First-principles data

| Crystal | Symmetry | System | Functional | Remark | Result |
|---|---|---|---|---|---|
| trigonal lanthanum yttrium oxide | P3m1, trigonal | ε_biax = -3.6% in the (0001) plane | PET-OMat-S (machine-learned potential) | - | energy relative to the unstrained cell 32.47 meV/atom; mean in-plane stress, positive in tension -9.877 GPa |
| hexagonal ordered W0.25Mo0.75Se2 | P-6m2, hexagonal | -1% strain applied along the [1-100] axis | rev-vdW-DF2 | - | energy relative to the unstrained cell 1.106 meV/atom; uniaxial stress, positive in tension -1.700 GPa |
| orthorhombic CoAg3 | Pmm2, orthorhombic | [100] axis strained by +3%, remaining dimensions unchanged | EAM (force field) | - | energy relative to the unstrained cell 7.506 meV/atom; uniaxial stress, positive in tension 4.790 GPa |
| tetragonal Mg2GeZnS4 | P4mm, tetragonal | shear strain of +3% between the [100] and [001] directions | PET-OMAD-S (machine-learned potential) | - | energy relative to the unstrained cell 1.988 meV/atom; shear stress 1.196 GPa |
| orthorhombic GaAl5As6 | Pmm2, orthorhombic | +1% strain applied along the [010] axis | GFN1-xTB (tight binding) | - | energy relative to the unstrained cell 0.516 meV/atom; uniaxial stress, positive in tension 0.746 GPa |
| hexagonal Ti3Pt3GeSi2 | P-62m, hexagonal | under biaxial strain of +2% in the (0001) plane, other dimensions fixed | DFT-r2SCAN | - | energy relative to the unstrained cell 15.32 meV/atom; mean in-plane stress, positive in tension 7.878 GPa |
| monoclinic ordered GeSe0.375Te0.625 | Cm, monoclinic | ε_biax = -1.5% in the (001) plane | PET-OMAD-S (machine-learned potential) | - | energy relative to the unstrained cell 1.976 meV/atom; mean in-plane stress, positive in tension -0.868 GPa |
| Chevrel-phase LiMo6Se8 | R-3 | -1.5% biaxial strain in the (0001) plane | PET-MAD-S 1.6 (machine-learned potential) | - | energy relative to the unstrained cell 1.595 meV/atom; mean in-plane stress, positive in tension -0.846 GPa |
| pyrite-type PtP2 | Pa-3 | +1.5% biaxial strain in the (001) plane | DFT-PBEsol | - | energy relative to the unstrained cell 9.906 meV/atom; mean in-plane stress, positive in tension 6.723 GPa |
| NiAs-type chromium(II) selenide | - | shear strain of +5.4% between the [1-100] and [0001] directions | CHGNet 0.3.0 (machine-learned potential) | not the ground state | energy relative to the unstrained cell 4.341 meV/atom; shear stress 1.113 GPa |
| rhombohedral Sb2Se2Te | R-3m, rhombohedral | under biaxial strain of +3% in the (0001) plane, other dimensions fixed | PBE+D3 | - | energy relative to the unstrained cell 16.65 meV/atom; mean in-plane stress, positive in tension 2.777 GPa |
| Sn4S7Se | R3m | -2.4% biaxial strain in the (10-10) plane | DFT (LDA) | - | energy relative to the unstrained cell 8.397 meV/atom; mean in-plane stress, positive in tension -2.468 GPa |